Task: estimate the PET-OMat-S (machine-learned potential) result for Co3 Rh2 [P-6m2].
Answer: ΔEf 0.05 eV per atom

Q: What does MACE-MPA-0 (machine-learned potential) give for HgGePAs [Cc]?
A: The ΔEf is 0.05 eV per atom.